First-principles data

compound, space group, system, method, result
NiAgCu2In8, C222, -, BEEF-vdW, DOS within ~0.4 eV of EF 0.396 states/eV per atom
HfRhNiSn, F-43m, -, BLYP, DOS within ~0.4 eV of EF 0.677 states/eV per atom
U2N2Te, I4/mmm, -, SOGGA, DOS within ~0.4 eV of EF 1.600 states/eV per atom; spin polarization P close to the Fermi level 87.27 %; largest local spin magnetic moment μ_spin 1.880 μB
Zr4Sb2AsP, P-3m1, "neutral Zr vacancy (3-fold site), 32-atom cell", LDA, DOS within ~0.4 eV of EF 0.470 states/eV per atom
orthorhombic TiNiSi, -, "neutral silicon vacancy (V_Si), 24 atoms/cell", WC, DOS within ~0.4 eV of EF 0.697 states/eV per atom
Pd4Ga3Ge, R3, "lead-for-gallium substitution (Pb_Ga), substituted fraction x = 1/12", BEEF-vdW, DOS within ~0.4 eV of EF 0.269 states/eV per atom
Au8Cu7Mo, Fmmm, dopants close together, GAM, DOS within ~0.4 eV of EF 0.380 states/eV per atom
ordered TiSi0.5Ge1.5, C2, -, PBEsol, DOS within ~0.4 eV of EF 0.363 states/eV per atom; mixing energy relative to TiSi2 and TiGe2 in the Fddd structure 15.95 meV per atom
Sc3VRu4, P4/mmm, "niobium-for-scandium substitution (Nb_Sc) (14-fold site), substituted fraction x = 1/12", HSE12s, DOS within ~0.4 eV of EF 0.305 states/eV per atom
Hf2Al2Si2C5, R3m, "neutral Al-on-Hf antisite (6-fold site), 44-atom cell", r2SCAN, DOS within ~0.4 eV of EF 0.120 states/eV per atom
FeIr7, I4/mmm, "manganese-for-iron substitution (Mn_Fe), substituted fraction x = 1/4", HSE06, DOS within ~0.4 eV of EF 0.583 states/eV per atom; spin polarization P close to the Fermi level -2.75 %; largest local spin magnetic moment μ_spin 4.099 μB
IrCu2O5, C2/c, "nitrogen-for-oxygen substitution (N_O) (2-fold site), substituted fraction x = 1/30", HSE06, DOS within ~0.4 eV of EF 0.345 states/eV per atom
Ba3Nb2O7, I4/mmm, -, PBEsol, DOS within ~0.4 eV of EF 0.239 states/eV per atom
CaPd2Au4, I4/mmm, -, r2SCAN, DOS within ~0.4 eV of EF 0.344 states/eV per atom; Voigt–Reuss–Hill shear modulus 35.14 GPa; modulus of elasticity (Hill average) 96.34 GPa; single-crystal elastic constant C11 163.3 GPa; single-crystal elastic constant C12 122.4 GPa; single-crystal elastic constant C13 86.93 GPa
PbAgBi, Cmc2_1, -, PBEsol, DOS within ~0.4 eV of EF 0.354 states/eV per atom
Nb6Mo5Mn, Immm, "neutral Mn-on-Mo antisite (site 1 of 3), 24-atom cell", HSE06, DOS within ~0.4 eV of EF 0.572 states/eV per atom
Ag5ZnIn, P4/mmm, "silicon-for-indium substitution (Si_In), substituted fraction x = 1/4", HSE03, DOS within ~0.4 eV of EF 0.299 states/eV per atom
D019 WCo3, P6_3/mmc, -, HSEsol, DOS within ~0.4 eV of EF 0.343 states/eV per atom; spin polarization P close to the Fermi level 9.90 %; largest local spin magnetic moment μ_spin 1.080 μB
Ca3Cu, P4/mmm, "Zr substituting for Ca (12-fold site), 1 in 24", PBEsol, DOS within ~0.4 eV of EF 1.025 states/eV per atom
MgZrPtPd, F-43m, "indium-for-magnesium substitution (In_Mg), substituted fraction x = 1/8", OFR2, DOS within ~0.4 eV of EF 0.593 states/eV per atom
Ca3AuAl3Ge2, P31m, "thallium-for-aluminum substitution (Tl_Al), substituted fraction x = 1/9", r2SCAN, DOS within ~0.4 eV of EF 0.170 states/eV per atom
Pt2CuAl, P4/mmm, -, MVS, DOS within ~0.4 eV of EF 0.212 states/eV per atom
Mn7CdO12, Im-3, -, PBEsol, DOS within ~0.4 eV of EF 0.353 states/eV per atom; spin polarization P close to the Fermi level -2.08 %; largest local spin magnetic moment μ_spin 3.401 μB
Ta10Nb3, P-1, -, optB88-vdW, DOS within ~0.4 eV of EF 1.359 states/eV per atom